Calculated properties

intermetallic Sr5Ag3 [Fmmm], La replacing Sr (La_Sr) (4-fold site), 1 in 20; DFT (r2SCAN); a: 11.87 angstrom; b-axis lattice constant: 11.90 angstrom; length of lattice vector c: 16.12 angstrom; ⟨d⟩ from the doped site to its 4 NNs: 3.284 angstrom; per-atom volume change ΔV/V0: -0.664 %
Nb3Au2 [I4/mmm], Lu substituting for Nb (next to 5 Au and 9 Nb), 1 in 15; DFT (r2SCAN); a: 3.418 angstrom; length of lattice vector c: 15.40 angstrom; ⟨d⟩ from the doped site to its 14 NNs: 3.099 angstrom; per-atom volume change ΔV/V0: 1.668 %
intermetallic Cs2Rb2HgBi2 [R-3m]; hybrid DFT (HSE06); a: 11.24 angstrom; b-axis lattice constant: 6.491 angstrom; length of lattice vector c: 11.40 angstrom; crystallographic density Dx: 4.462 g/cm^3; average nearest-neighbor distance: 3.424 angstrom; mean nearest-neighbour (NN) distance of mercury for a coordination number of 2: 2.753 angstrom
lanthanum scandium phosphide (LaScP) [I4/mmm], Mg replacing Sc (Mg_Sc), 1 in 10; DFT (r2SCAN); a: 4.244 angstrom; length of lattice vector c: 15.72 angstrom; ⟨d⟩ from the doped site to its 8 NNs: 2.926 angstrom; per-atom volume change ΔV/V0: -0.333 %